Crystal, Case, Functional, Remark, p-type Schottky barrier with polarisation pointing towards the interface [eV]
short-circuited CoAl(110)/HfO2(001)/CoAl(110) capacitor with a ferroelectric Pca2_1 film, "sharp-interface monodomain model, 8 cation planes, CoAl (CsCl prototype) strained to the film's in-plane cell, cubic fluorite reference for P", PBEsol on r2SCAN+rVV10 geometries, the same calculation in HSE06 missed its lab check; the electrode is strained by up to 7.3%, 1.89
polar Pca2_1 Hf0.5Zr0.5O2(001) slab between the (110) faces of two platinum electrodes shorted together, "tFE = 8 cation layers, ordered alloy, Pt (FCC) strained to match the FE, single domain, abrupt metal/FE interfaces, P = 0 for cubic fluorite", TASK on r2SCAN+rVV10 geometries, the same calculation in HSE06 missed its lab check; the electrode is strained by up to 5.7%; an electrode reconstructed, 1.54
"shorted HfO2-based FeCAP (Pca21 phase, (001) orientation) with NiSi2(001) electrodes terminated by nickel", "film thickness 8 cation planes, fluorite-structured NiSi2 strained in-plane to match the film, atomically sharp interfaces, single-domain state, P measured from cubic fluorite", PBEsol with a finer k-mesh on r2SCAN+rVV10 geometries, the same calculation in HSE06 missed its lab check; the electrode is strained by up to 6.7%, 1.57